First-principles data

MoCr (Cmme), superlattice with 2/2 periodicity by DFT-PBE -> average DOS within approximately ±0.4 eV of the Fermi level 0.819 states/eV per atom
AuCuSn (I4/mmm) by DFT (LDA) -> average DOS within approximately ±0.4 eV of the Fermi level 0.312 states/eV per atom
NiFe3 (P4/mmm) by DFT-PBEsol -> average DOS within approximately ±0.4 eV of the Fermi level 1.097 states/eV per atom, spin polarization around the Fermi energy -47.04 %, maximum site-projected spin moment 2.592 Bohr magnetons
PbSnSSe (P3m1), superlattice with 4/4 periodicity by DFT-PBEsol -> average DOS within approximately ±0.4 eV of the Fermi level 0.114 states/eV per atom
B2 AuMg (Pm-3m) by MS2 -> average DOS within approximately ±0.4 eV of the Fermi level 0.272 states/eV per atom
BaSrTaSnO6 (P4/mmm), 2 + 2 superlattice by SCAN -> average DOS within approximately ±0.4 eV of the Fermi level 0.178 states/eV per atom
molybdenum mononitride (MoN) (P63/mmc) by DFT (r2SCAN) -> average DOS within approximately ±0.4 eV of the Fermi level 0.363 states/eV per atom
elemental lithium (Li) (Fm-3m) by LAK -> average DOS within approximately ±0.4 eV of the Fermi level 0.427 states/eV per atom